Calculated properties

formula; space group; functional; result
Ti4Ru; R-3m; BEEF-vdW; cell volume per atom 16.0 Å³/atom
Hf3Zr2RuN6; P3m1; PBEsol; wavenumber of the lowest-lying optical phonon at the Brillouin zone centre (negative if imaginary) -179.0 cm^-1
Ga2Al4As5P; P3m1; PBEsol; heat of formation -0.40 eV/atom
Al3ScO6; R-3; r2SCAN; bulk modulus K 219 GPa